Calculated properties

compound, symmetry, case, functional, remark, result
Cs₂MoOBr₅, I4mm, "(1 0 0)-oriented surface, 3.7 Å film", HSE06, -, E_surf 0.10 J/m^2
CaLa₄N₄, I4/m, "(0 0 1)-oriented surface, 10.5 Å film", PBEsol, -, E_surf 0.51 J/m^2
Mg₂ZnO₃, Cmc2₁, -, SCAN, doubtful: it includes the strain energy of another functional's geometry, formation energy from the elements -2.53 eV per atom
InAl₄N₄Sb, I4̄, -, mBEEF, -, effective mass of electrons 0.20 m0
ScNiP, Pnma, "(100) surface, 9.4 Å film", PBEsol, -, workfunction 4.60 eV
Mn2NiAl3, P4/mmm, "(110) surface, 5.9 Å film", PBEsol, -, E_surf 2.10 J/m^2
CaCu₂Zn₂, I4/mmm, "(1 0 0)-oriented surface, 6.2 Å film", HSE06, doubtful: it includes the strain energy of another functional's geometry, E_surf 0.89 J/m^2
ZrPd₂In, Fm3̄m, "(1 1 0)-oriented surface, 9.2 Å film", LDA, doubtful: it includes the strain energy of another functional's geometry, E_surf 1.75 J/m^2
Cs₂Cd₂SPo₂, C2/m, "(0 1 0)-oriented surface, 7.1 Å film", r2SCAN+rVV10, -, CBM depth below vacuum 2.75 eV
NbW₃Se₅Te₃, P3m1, "Br at the Se position (BrSe) (site 3 of 5), 1 in 15", optB88-vdW, doubtful: it includes the strain energy of another functional's geometry, substitutional energy 1.17 eV
Cs₂TlMnCl₆, Fm3̄m, -, HSE06, -, electronic density of states near the Fermi level (within about 0.2 eV) 0.139 states/eV per atom; spin polarisation in the vicinity of the Fermi level 99.97 %; maximum site-projected spin moment 4.253 Bohr magnetons
Ti5Hf2C2N5, C2/m, -, HSE06, -, electronic density of states near the Fermi level (within about 0.4 eV) 0.263 states/eV per atom
Cd4HgS4Te, Cm, "P substituting for S (site 3 of 4), 1 in 12", HSE06, -, calculated widest band gap in the vicinity of the Fermi level 0.769 eV; calculated occupied-unoccupied gap 0.000 eV
In₄AlPSb₄, Imm2, "(0 1 0)-oriented surface, 11.2 Å film", HSE06, -, E_surf 0.46 J/m^2
ordered Hf₀.₆Ti₀.₄Se₂, P3̄m1, "N at the Se position (NSe) (site 3 of 5), 1 in 30", r2SCAN+D3(BJ), doubtful, substitutional energy 0.75 eV
ZrPd₅Zn₄, P4/mmm, "Hg at the Zn position (HgZn) (site 2 of 2), 1 in 16", PET-OMAD-S (machine-learned potential), -, substitutional energy 0.90 eV